First-principles data

Ti (titanium) [#194], vacancy-mediated migration of cobalt, Ti-site substitutional–vacancy pair, vacancy also on the Ti site
functional: PBEsol on r²SCAN geometries
local magnetic moment on Co in the most stable configuration: 0.0 μ_B

non-crystalline In-Zn oxide of metal composition In:Zn = 1:3, O atom (neighbours Zn at 2.02 Å (which has 3 O), Zn at 2.10 Å (4 O), Zn at 2.11 Å (5 O), In at 2.17 Å (5 O); 2.53 Å from the defect) at an O vacancy holding two H (charge 0; as two H on metals; the missing O was bonded to 1 In and 3 Zn; nearest metals Zn at 2.1 Å, Zn at 2.1 Å, Zn at 2.3 Å, In at 2.3 Å and Zn at 3.2 Å)
functional: HSE06 on r²SCAN geometries
remark: such values missed their lab check; a learned potential made the glass
electric quadrupole coupling constant C_Q of the O-17 nucleus: 4.94 MHz
EFG asymmetry parameter η: 0.55

OH-terminated amorphous Ta2O5 (4.7 OH nm⁻²), reaction O-[C5H13O2Si]* + Ru(EtCp)2 → O-Ru(EtCp)* + [C5H13O2Si]EtCp (Ru(EtCp)2 = bis(ethylcyclopentadienyl)ruthenium) at a full inhibitor layer of trimethoxy(propyl)silane (bound by Si(nPr)(OMe)3 + H* → SiC5H13O2* + CH4O; 1.6 per nm²), slab cell with a surface area of 1.27 nm²
functional: optB88-vdW//r²SCAN+rVV10
remark: not checked against measurements; a higher saddle may lie on the way; from a constrained structure, not a true saddle; one patch of a glass that a learned potential made; the products lie above the transition state; the slab has a lower form
ΔE‡ relative to the separated reactants: 3.03 eV

gas-phase dissociative ionization e⁻ + SiCl3(Me-amd) → SiCl3 + Me-amd⁺ (rearranged) + 2 e⁻, Me-amd: N,N'-dimethylacetamidinato
functional: PBE0-D3(BJ)//ωB97X-D3(BJ)
remark: not checked against measurements
0 K thermochemical threshold energy: 12.39 eV

Ru on the Al site at the Σ3 (111)[1-10] symmetric tilt grain boundary of CsCl-type RuAl, segregant areal density 3.24 nm^-2
functional: r²SCAN + Landauer transport
remark: this method missed its lab check on pure metals' clean boundaries; may not be converged
additional specific resistance due to the solute: -0.27 fΩ m²
areal resistance: 1.23 fΩ m²
mean electron reflection probability: 63.1 %
G/A (Landauer): 0.5113 ×10¹⁵ S/m²

the gas-phase reaction SeCl(OMe) → SeCl + OMe
functional: ωB97M-V//PBE0-D3(BJ)
remark: not checked against measurements
BDE at 298 K: 221.7 kJ mol⁻¹
reaction Gibbs free energy at 298 K and 1 bar: 178 kJ mol⁻¹
reaction Gibbs free energy at 500 K and 1 bar: 148 kJ mol⁻¹
reaction Gibbs free energy at 700 K and 1 bar: 118 kJ mol⁻¹

electron-induced loss of a singly charged oxygen cation from gas-phase Zr(O)H leaving neutral ZrH and 2 free electrons
functional: r²SCAN-D4//ωB97X-D3(BJ)
remark: not checked against measurements; a ground state's spin is unsure
0 K thermochemical threshold energy: 21.56 eV

bare (111) face of copper, (cyclopentadienyl)tris(dimethylamido)hafnium adsorbed on a full inhibitor layer of CF3COOH (bound by CF3COOH → C2O2F3* + ½ H2; 6.1 per nm²), less one molecule per cell,, slab cell with a surface area of 1.48 nm²
functional: optB88-vdW//r²SCAN+rVV10
remark: not checked against measurements; the adsorbed precursor is ionized, so this holds only at about one per cell
ΔE_ads for the molecularly adsorbed state (negative = stable): -1.31 eV